Relaxed structures from a DFT study of interstitial Li at the perfect screw dislocation in SiC (F-43m)

They can include metastable forms and reference structures, such as a clean host or a free molecule. Learned potentials proposed many of the starting structures, and made any amorphous part.

The defect in the dipole's cell (C288LiSi288, charge +2, net moment 1 μB), relaxed in r2SCAN:
577
Lattice="16.3671 -15.1168 1.5399 15.8743 15.1168 -1.5401 0 0 12.3218" pbc="T T T"
Si 23.152 7.876 -0.752
C 10.637 7.192 -0.571
C 21.357 7.28 -0.594
Si 10.64 5.304 -0.517
Si 12.419 7.831 -0.466
Si 19.55 10.43 -0.464
C 14.233 4.709 -0.377
C 19.576 4.766 -0.432
Si 16.003 5.362 -0.372
C 15.998 7.247 -0.41
Si 17.774 7.898 -0.44
C 12.415 9.721 -0.443
C 17.769 9.783 -0.402
Si 14.192 10.368 -0.372
Si 14.257 2.823 -0.264
C 14.172 12.256 -0.268
C 17.821 2.228 -0.225
Si 15.939 12.913 -0.233
Si 12.617 0.279 -0.029
Si 17.853 0.342 -0.022
Si 26.034 0.264 0.034
Si 31.332 0.309 -0.002
Si 23.009 0.478 0.043
C 15.875 14.798 -0.045
C 10.925 -0.393 0.054
Si 4.424 0.368 0.066
C 19.756 -2.813 0.333
Si 10.877 -2.28 0.3
C 4.373 2.248 0.297
Si 27.697 2.795 0.322
Si 21.519 -2.171 0.405
C 25.908 2.134 0.428
C 9.129 -2.991 0.524
Si 6.146 2.864 0.506
Si 9.095 -4.816 0.6
C 6.141 4.751 0.588
C 23.403 -5.359 0.684
Si 24.064 5.354 0.688
C 24.064 7.234 0.733
C 7.284 -5.362 0.838
Si 7.936 5.33 0.822
C 7.943 7.219 0.78
Si 25.208 -4.809 0.944
C 22.257 4.793 0.917
Si 9.743 7.799 0.941
Si 22.241 2.946 1.004
Si 20.457 7.917 0.984
C 20.458 9.803 1.031
C 25.214 -2.934 1.059
Si 5.424 -2.135 1.141
C 8.273 -0.463 1.123
C 9.805 2.143 1.08
C 11.55 4.682 1.069
Si 13.327 5.327 1.136
Si 18.674 5.396 1.114
C 13.32 7.214 1.093
C 18.675 7.277 1.084
Si 15.097 7.863 1.13
Si 11.528 10.325 1.095
C 3.651 -2.797 1.195
Si 26.98 -2.273 1.227
C 20.489 2.257 1.23
Si 11.573 2.794 1.183
C 16.904 4.741 1.179
C 15.089 9.75 1.161
Si 16.865 10.401 1.163
C 15.161 2.196 1.317
Si 16.919 2.857 1.293
C 16.839 12.287 1.273
C 26.94 -0.385 1.498
Si 1.753 0.341 1.539
Si 9.948 0.265 1.467
Si 15.22 0.31 1.526
Si 20.466 0.372 1.49
C 13.474 -0.35 1.569
C 5.321 -0.256 1.573
C 18.746 -0.291 1.566
Si 28.701 0.28 1.551
C 15.404 -12.922 1.739
Si 17.176 -12.267 1.767
C 17.078 -2.833 1.782
Si 13.517 -2.236 1.756
Si 18.836 -2.18 1.804
C 28.611 2.164 1.802
Si 3.475 2.874 1.839
C 17.152 -10.38 1.877
Si 13.579 -9.789 1.913
Si 18.929 -9.736 1.942
Si 15.345 -7.257 1.921
C 15.333 -5.37 1.888
Si 17.106 -4.723 1.89
C 11.755 -2.888 1.857
C 11.793 -10.437 1.976
C 13.565 -7.904 1.954
C 18.923 -7.847 1.972
C 20.705 -5.319 2.027
Si 11.764 -4.771 1.96
Si 8.182 -2.248 2.01
Si 9.985 -7.282 2.118
Si 20.706 -7.215 2.072
C 9.985 -5.406 2.12
C 22.508 -2.79 2.066
Si 7 0.443 2.107
C 7.053 2.307 2.099
Si 24.996 2.827 2.094
Si 22.497 -4.71 2.158
C 24.98 4.705 2.157
Si 23.155 7.888 2.328
Si 6.377 -4.691 2.441
C 8.858 4.691 2.435
C 26.122 -5.449 2.487
C 6.386 -2.793 2.537
C 23.182 2.333 2.496
Si 8.858 2.8 2.5
Si 21.351 5.415 2.496
C 10.643 7.185 2.521
C 21.36 7.287 2.489
Si 24.317 -2.284 2.576
Si 23.072 0.48 2.581
C 19.577 4.772 2.647
Si 10.646 5.302 2.57
Si 12.423 7.826 2.62
Si 17.772 7.897 2.641
C 12.422 9.713 2.645
Si 19.547 10.425 2.617
C 27.895 -2.905 2.738
C 14.227 4.705 2.705
Si 16 5.36 2.709
C 15.995 7.246 2.672
C 17.766 9.781 2.679
Si 14.196 10.365 2.713
Si 2.732 -2.172 2.8
Si 29.658 -2.24 2.837
C 12.479 2.161 2.789
Si 14.248 2.818 2.818
Si 19.577 2.897 2.758
C 14.18 12.252 2.819
C 17.826 2.232 2.856
Si 15.944 12.913 2.852
C 29.625 -0.353 3.03
C 2.634 -0.29 3.046
C 15.891 14.799 3.045
C 10.732 -0.375 3.14
C 16.13 -0.319 3.1
C 21.428 -0.253 3.083
Si 12.532 0.28 3.056
Si 17.866 0.348 3.065
Si 26.11 0.272 3.115
Si 31.369 0.309 3.075
Si 4.369 0.36 3.136
C 18.075 -12.89 3.285
Si 14.512 -12.295 3.317
C 14.42 -2.864 3.313
Si 16.178 -2.207 3.287
C 14.479 -10.409 3.428
Si 16.257 -9.76 3.426
Si 14.438 -4.749 3.42
C 19.77 -2.8 3.406
Si 10.835 -2.25 3.381
C 24.421 -0.467 3.416
C 4.372 2.251 3.377
Si 27.717 2.804 3.404
C 19.826 -10.358 3.49
C 16.245 -7.872 3.462
Si 12.672 -7.28 3.512
Si 18.023 -7.228 3.495
C 12.666 -5.398 3.485
C 18.014 -5.337 3.456
Si 19.792 -4.699 3.521
Si 21.539 -2.156 3.472
C 25.939 2.148 3.504
Si 10.901 -9.797 3.563
Si 21.607 -9.731 3.632
C 10.89 -7.921 3.613
C 21.606 -7.847 3.643
C 9.046 -2.818 3.601
Si 6.137 2.921 3.596
Si 9.066 -4.739 3.677
C 6.138 4.782 3.674
Si 23.4 -7.259 3.803
C 23.408 -5.367 3.756
Si 24.062 5.359 3.764
C 24.062 7.237 3.811
C 7.279 -5.342 3.919
Si 7.94 5.338 3.903
C 7.944 7.227 3.86
Si 25.225 -4.842 3.988
C 22.259 4.78 4
Si 9.742 7.81 4.027
C 25.26 -3.004 4.052
Si 22.246 2.922 4.064
Si 20.453 7.915 4.066
C 20.451 9.795 4.114
Si 5.424 -2.155 4.22
C 9.785 2.116 4.183
C 11.544 4.673 4.157
Si 13.324 5.322 4.221
Si 18.671 5.395 4.194
C 13.319 7.21 4.18
C 18.673 7.275 4.165
Si 15.096 7.862 4.213
C 15.09 9.749 4.247
Si 11.527 10.325 4.177
Si 16.866 10.402 4.247
C 3.649 -2.807 4.276
Si 27.017 -2.293 4.281
C 20.49 2.271 4.307
Si 11.563 2.78 4.274
C 16.903 4.741 4.259
C 15.16 2.196 4.394
Si 16.917 2.858 4.371
C 16.841 12.289 4.359
C 27.063 -0.397 4.522
Si 20.511 0.405 4.547
C 13.473 -0.352 4.617
C 5.26 -0.29 4.631
Si 1.766 0.342 4.633
Si 15.218 0.31 4.589
Si 28.767 0.278 4.613
Si 6.981 0.417 4.624
C 18.79 -0.285 4.654
Si 9.901 0.241 4.726
C 15.417 -12.921 4.819
Si 17.184 -12.265 4.847
Si 13.514 -2.238 4.824
C 11.752 -2.893 4.914
C 17.09 -2.827 4.864
Si 18.854 -2.178 4.886
C 28.628 2.161 4.88
Si 3.478 2.876 4.923
C 17.155 -10.379 4.957
Si 13.585 -9.784 4.995
Si 18.931 -9.736 5.022
C 13.57 -7.899 5.036
Si 15.348 -7.253 5.003
C 15.338 -5.366 4.97
Si 11.763 -4.774 5.028
Si 17.112 -4.719 4.972
C 11.802 -10.429 5.059
C 18.923 -7.849 5.051
Si 20.705 -7.222 5.149
C 20.7 -5.329 5.103
C 22.49 -2.825 5.122
C 24.411 -0.492 5.092
Si 24.993 2.816 5.144
Si 9.984 -7.281 5.179
C 9.982 -5.405 5.169
Si 22.487 -4.727 5.226
C 7.043 2.24 5.158
C 24.97 4.697 5.231
Si 8.175 -2.299 5.268
Si 23.15 7.88 5.408
Si 6.366 -4.704 5.53
Si 24.306 -2.335 5.455
C 8.848 4.691 5.515
C 26.115 -5.432 5.57
C 6.367 -2.819 5.64
C 8.264 -0.47 5.611
C 23.168 2.26 5.554
Si 8.838 2.796 5.579
Si 21.347 5.41 5.573
C 10.636 7.195 5.605
C 21.357 7.28 5.568
C 19.573 4.77 5.727
Si 10.639 5.305 5.653
Si 12.42 7.829 5.703
Si 17.774 7.898 5.723
C 12.415 9.716 5.73
Si 19.549 10.43 5.699
C 27.894 -2.906 5.821
Si 23.052 0.464 5.774
Si 19.57 2.896 5.838
C 14.233 4.709 5.787
Si 16.003 5.362 5.79
C 15.998 7.247 5.754
C 17.769 9.783 5.762
Si 14.191 10.365 5.797
Si 2.736 -2.167 5.884
Si 29.659 -2.243 5.92
C 12.498 2.164 5.871
C 17.821 2.23 5.933
Si 14.256 2.824 5.898
C 14.17 12.252 5.906
Si 15.937 12.912 5.937
Si 26.068 0.247 5.997
C 29.639 -0.356 6.114
C 2.663 -0.284 6.14
Si 12.615 0.28 6.133
Si 17.864 0.347 6.143
C 15.878 14.797 6.133
C 10.923 -0.392 6.216
C 16.118 -0.318 6.174
C 21.46 -0.275 6.218
Si 31.375 0.309 6.16
Si 4.426 0.37 6.229
C 18.079 -12.889 6.368
Si 14.522 -12.292 6.397
C 14.413 -2.859 6.392
Si 16.177 -2.205 6.365
C 14.484 -10.408 6.508
Si 16.261 -9.758 6.507
C 16.247 -7.872 6.543
C 18.017 -5.337 6.537
Si 14.435 -4.746 6.5
C 19.781 -2.802 6.486
Si 10.877 -2.279 6.461
C 4.375 2.25 6.459
Si 27.703 2.787 6.471
C 19.828 -10.355 6.572
Si 10.894 -9.795 6.64
Si 12.668 -7.277 6.592
Si 18.025 -7.229 6.575
C 12.658 -5.392 6.566
Si 19.795 -4.703 6.6
Si 21.558 -2.187 6.559
C 25.905 2.115 6.555
Si 21.607 -9.723 6.723
C 10.881 -7.91 6.692
C 21.607 -7.839 6.728
C 9.128 -2.989 6.686
Si 6.148 2.868 6.668
C 6.143 4.756 6.749
C 23.401 -5.353 6.833
Si 9.095 -4.815 6.761
Si 24.059 5.356 6.842
Si 23.4 -7.249 6.884
C 7.94 7.233 6.94
C 24.061 7.234 6.892
C 7.283 -5.359 6.999
Si 25.199 -4.781 7.048
Si 7.936 5.338 6.983
C 25.203 -2.887 7.074
Si 22.223 2.921 7.148
C 22.258 4.772 7.07
Si 9.73 7.837 7.102
Si 20.458 7.914 7.146
C 9.804 2.145 7.242
C 11.55 4.685 7.235
C 18.676 7.275 7.246
C 20.459 9.8 7.193
Si 26.985 -2.267 7.336
Si 5.423 -2.134 7.304
C 8.271 -0.462 7.285
Si 11.573 2.796 7.346
C 16.904 4.74 7.34
Si 13.327 5.328 7.301
Si 18.673 5.394 7.277
C 13.32 7.215 7.26
Si 15.097 7.863 7.294
C 15.088 9.749 7.328
Si 11.511 10.344 7.253
Si 16.864 10.4 7.328
C 3.651 -2.797 7.36
C 20.476 2.259 7.383
C 16.836 12.285 7.44
C 26.977 -0.379 7.514
C 15.161 2.195 7.477
Si 16.918 2.857 7.453
Si 9.947 0.266 7.629
C 13.473 -0.35 7.728
C 5.319 -0.255 7.737
C 18.772 -0.291 7.723
Si 1.754 0.341 7.71
Si 15.22 0.31 7.686
Si 28.727 0.28 7.656
Si 20.485 0.391 7.654
C 15.42 -12.921 7.901
Si 17.185 -12.263 7.929
C 17.091 -2.831 7.942
Si 13.517 -2.236 7.916
C 17.156 -10.378 8.038
C 15.337 -5.369 8.048
C 11.755 -2.888 8.017
Si 18.854 -2.181 7.965
C 28.612 2.161 7.953
Si 3.477 2.875 8.002
C 11.792 -10.441 8.134
Si 13.58 -9.79 8.072
Si 18.932 -9.735 8.103
C 13.566 -7.904 8.114
C 18.924 -7.847 8.133
Si 15.347 -7.256 8.082
Si 11.764 -4.771 8.12
Si 17.111 -4.721 8.051
Si 20.705 -7.216 8.231
C 20.701 -5.323 8.186
C 22.485 -2.81 8.208
Si 8.181 -2.248 8.172
Si 24.976 2.822 8.223
Si 9.984 -7.282 8.277
C 9.984 -5.407 8.281
Si 22.488 -4.719 8.312
Si 6.999 0.445 8.269
C 7.053 2.309 8.261
C 24.968 4.699 8.307
Si 24.273 -2.268 8.532
Si 23.154 7.883 8.489
C 26.089 -5.382 8.642
Si 6.377 -4.692 8.603
C 24.434 -0.421 8.619
C 23.147 2.301 8.637
C 8.857 4.699 8.595
C 21.361 7.276 8.649
C 6.386 -2.793 8.699
Si 8.858 2.804 8.661
Si 10.642 5.316 8.728
Si 21.353 5.4 8.658
C 10.634 7.21 8.677
C 19.577 4.766 8.808
C 15.997 7.244 8.833
Si 12.418 7.839 8.78
Si 17.773 7.895 8.803
C 12.408 9.729 8.805
C 17.768 9.778 8.841
Si 19.548 10.423 8.778
C 27.856 -2.883 8.894
Si 23.014 0.511 8.884
C 12.48 2.16 8.95
Si 19.572 2.892 8.925
C 14.229 4.704 8.866
Si 16.001 5.359 8.871
Si 14.187 10.371 8.874
Si 2.73 -2.174 8.965
Si 29.633 -2.236 8.999
Si 26.109 0.345 9.031
C 17.822 2.227 9.014
Si 14.249 2.817 8.979
C 14.159 12.258 8.981
Si 15.93 12.912 9.015
C 29.572 -0.35 9.194
C 2.631 -0.292 9.216
Si 12.532 0.279 9.215
Si 17.865 0.343 9.224
Si 31.34 0.308 9.243
C 15.864 14.797 9.211
C 10.732 -0.376 9.3
C 16.128 -0.321 9.252
C 21.419 -0.265 9.265
Si 4.367 0.36 9.301
C 18.076 -12.89 9.449
Si 16.18 -2.208 9.445
Si 14.513 -12.295 9.474
C 14.421 -2.866 9.471
Si 10.834 -2.251 9.541
C 4.371 2.25 9.541
C 14.479 -10.41 9.588
Si 16.257 -9.76 9.587
C 16.244 -7.873 9.623
C 12.665 -5.4 9.645
C 18.015 -5.338 9.618
Si 14.438 -4.751 9.58
C 19.779 -2.802 9.574
Si 21.554 -2.17 9.648
C 25.918 2.156 9.626
Si 27.703 2.808 9.554
C 19.828 -10.357 9.652
Si 10.894 -9.802 9.718
Si 12.67 -7.283 9.672
Si 18.023 -7.23 9.656
Si 19.793 -4.703 9.685
Si 21.608 -9.728 9.794
C 10.886 -7.925 9.771
C 21.606 -7.843 9.805
Si 9.065 -4.741 9.838
C 9.046 -2.82 9.761
Si 6.136 2.922 9.758
C 6.138 4.784 9.836
C 23.394 -5.349 9.919
Si 24.059 5.346 9.928
Si 23.398 -7.246 9.966
C 7.941 7.235 10.021
C 24.061 7.228 9.971
C 7.279 -5.346 10.08
Si 25.184 -4.756 10.149
Si 7.94 5.343 10.064
C 25.162 -2.856 10.229
C 22.259 4.763 10.165
Si 9.732 7.836 10.181
Si 20.455 7.911 10.226
C 9.785 2.117 10.343
Si 22.228 2.902 10.262
C 11.545 4.675 10.312
C 13.318 7.214 10.335
C 18.674 7.272 10.326
C 20.453 9.792 10.273
Si 11.511 10.348 10.336
C 3.65 -2.809 10.437
Si 26.975 -2.265 10.439
Si 5.425 -2.157 10.381
Li 24.87 -0.817 10.416
Si 11.563 2.781 10.432
C 16.904 4.738 10.42
Si 13.324 5.324 10.379
Si 18.673 5.392 10.357
Si 15.096 7.863 10.371
C 15.089 9.75 10.403
Si 16.866 10.402 10.405
C 20.475 2.253 10.47
Si 16.919 2.855 10.533
C 16.84 12.288 10.514
C 26.882 -0.358 10.647
C 15.161 2.194 10.554
Si 15.217 0.307 10.746
Si 20.492 0.378 10.743
C 13.472 -0.355 10.775
C 5.261 -0.291 10.793
C 18.762 -0.289 10.802
Si 1.75 0.34 10.797
Si 28.665 0.284 10.766
Si 6.981 0.417 10.785
Si 9.901 0.241 10.886
C 15.406 -12.924 10.981
Si 17.177 -12.268 11.009
C 17.084 -2.832 11.024
Si 13.513 -2.24 10.983
Si 18.845 -2.178 11.047
C 28.598 2.164 11.038
C 17.152 -10.382 11.118
C 15.335 -5.369 11.131
Si 17.108 -4.722 11.133
C 11.751 -2.895 11.074
Si 3.474 2.873 11.085
C 11.796 -10.429 11.216
Si 13.58 -9.786 11.154
Si 18.929 -9.739 11.184
C 13.566 -7.902 11.197
C 18.92 -7.852 11.213
Si 15.346 -7.256 11.164
Si 11.761 -4.777 11.188
Si 9.982 -7.286 11.34
Si 20.702 -7.224 11.313
C 9.981 -5.41 11.33
C 20.693 -5.334 11.27
C 22.473 -2.832 11.321
C 7.043 2.239 11.318
Si 24.971 2.793 11.332
Si 22.477 -4.73 11.401
Si 8.175 -2.3 11.428
C 24.97 4.683 11.395
C 26.092 -5.386 11.726
Si 6.367 -4.707 11.691
C 23.155 2.243 11.746
Si 8.838 2.795 11.738
C 8.848 4.689 11.673
Si 21.349 5.41 11.736
C 6.368 -2.821 11.8
Si 24.249 -2.374 11.847
C 8.266 -0.471 11.771
C 27.858 -2.875 11.984
Si 2.735 -2.168 12.041
C 12.498 2.163 12.03
Si 19.574 2.889 12.006
Si 29.633 -2.233 12.082
C 24.4 -0.558 12.192
C 2.661 -0.286 12.296
C 16.108 -0.32 12.334
C 21.35 -0.296 12.325
C 29.562 -0.348 12.276
C 18.072 -12.891 12.53
Si 16.17 -2.207 12.524
Si 14.504 -12.298 12.556
C 14.408 -2.861 12.552
C 14.476 -10.412 12.668
C 19.826 -10.358 12.733
Si 16.255 -9.762 12.667
C 16.243 -7.876 12.703
Si 18.021 -7.232 12.737
C 12.656 -5.394 12.727
C 18.011 -5.343 12.7
Si 14.432 -4.749 12.66
Si 10.891 -9.801 12.803
Si 12.666 -7.279 12.753
Si 19.786 -4.706 12.766
Si 21.605 -9.726 12.885
C 10.879 -7.914 12.853
C 21.605 -7.843 12.89
Si 23.399 -7.254 13.05
